First-principles data

r2SCAN+rVV10 gives stibiotantalite (TaSbO$_{4}$) a ρ$_{calc}$ of 7.63 g cm⁻³, an energy above the convex hull of competing phases of -40 meV atom⁻¹ and a cohesive energy of the solid of 6.23 eV atom⁻¹. In experiments on it, the density is 7.53 g/cm³ (stibiotantalite, calculated from X-ray cell).

r2SCAN+rVV10 predicts that TaO2(OH) in Ima2 has a ρ$_{calc}$ of 6.33 g cm⁻³, an energy above the convex hull of competing phases of 40 meV atom⁻¹ and a cohesive energy of the solid of 6.32 eV atom⁻¹.

rev-vdW-DF2 gives Sn$_{2}$OF$_{2}$ in C2/m a ρ$_{calc}$ of 5.12 g cm⁻³ and an energy above the convex hull of competing phases of -8 meV atom⁻¹. In experiments on it, the density is 5.11 g/cm³ (single crystal, measured density).

r2SCAN+rVV10 predicts that ZrO(C4O4) in P4/m has a ρ$_{calc}$ of 2.49 g cm⁻³, an energy above the convex hull of competing phases of 375 meV atom⁻¹ and a cohesive energy of the solid of 6.49 eV atom⁻¹.

r2SCAN predicts that TiPdP (titanium palladium phosphide) in Pnma has a ρ$_{calc}$ of 7.14 g cm⁻³, an energy above the convex hull of competing phases of 12 meV atom⁻¹, a cohesive energy of the solid of 5.03 eV atom⁻¹ and a total DOS at the Fermi energy of 0.46 per eV per atom.

LDA gives RbAlSi$_{2}$O$_{6}$ in C222$_{1}$ a ρ$_{calc}$ of 2.94 g cm⁻³.

PBE predicts that CsAu2Bi2 in I4/mmm has a ρ$_{calc}$ of 9.65 g cm⁻³, an energy above the convex hull of competing phases of 25 meV atom⁻¹, a cohesive energy of the solid of 2.55 eV atom⁻¹ and a total DOS at the Fermi energy of 0.44 per eV per atom.

PBEsol predicts that ZnCl$_{2}$ (zinc chloride) in P3$_{1}$21 has a ρ$_{calc}$ of 2.95 g cm⁻³. Experiment gives ZnCl2 (phase not stated) a density of 2.907 g/cm³ (298 K).

r2SCAN+rVV10 predicts that Ta$_{2}$O$_{3}$I$_{4}$ in C2/m has a ρ$_{calc}$ of 6.19 g cm⁻³, an energy above the convex hull of competing phases of 32 meV atom⁻¹ and a cohesive energy of the solid of 5.18 eV atom⁻¹.

r2SCAN gives KSrF3 in R3c a ρ$_{calc}$ of 3.14 g cm⁻³, an energy above the convex hull of competing phases of 68 meV atom⁻¹ and a cohesive energy of the solid of 4.70 eV atom⁻¹.

r2SCAN gives the Sr-Pd-Cd compound SrPd$_{2}$Cd$_{2}$ in Pnma a ρ$_{calc}$ of 7.63 g cm⁻³, an energy above the convex hull of competing phases of 28 meV atom⁻¹, a cohesive energy of the solid of 2.94 eV atom⁻¹ and a total DOS at the Fermi energy of 0.34 per eV per atom.

r2SCAN predicts that Mg$_{3}$Pd$_{3}$Sn$_{2}$Ge (magnesium palladium tin germanide) in Imm2 has a ρ$_{calc}$ of 6.47 g cm⁻³, an energy above the convex hull of competing phases of 52 meV atom⁻¹, a cohesive energy of the solid of 3.60 eV atom⁻¹ and a total DOS at the Fermi energy of 0.41 per eV per atom.

r2SCAN+rVV10 predicts that KCrSnS$_{4}$ (potassium chromium tin sulfide) in Pm has a ρ$_{calc}$ of 3.32 g cm⁻³, an energy above the convex hull of competing phases of -15 meV atom⁻¹ and a cohesive energy of the solid of 3.93 eV atom⁻¹. Measurements on KCrSnS4 (trigonal) find a density of 3.06 g/cm³ (115 K, calculated from X-ray cell).

PBEsol predicts that LiIrO$_{3}$ (lithium iridium oxide) in R3c has a ρ$_{calc}$ of 8.57 g cm⁻³ and a total DOS at the Fermi energy of 0.58 per eV per atom.

r2SCAN gives tetragonal samarium oxyfluoride a ρ$_{calc}$ of 7.12 g cm⁻³. Experiment gives SmOF (phase not stated) a density of 7.17 g/cm³.

r2SCAN gives the Sc-Ni-Ga compound ScNiGa$_{5}$ in P4/mmm a ρ$_{calc}$ of 6.73 g cm⁻³, an energy above the convex hull of competing phases of -7 meV atom⁻¹, a cohesive energy of the solid of 3.73 eV atom⁻¹ and a total DOS at the Fermi energy of 0.34 per eV per atom.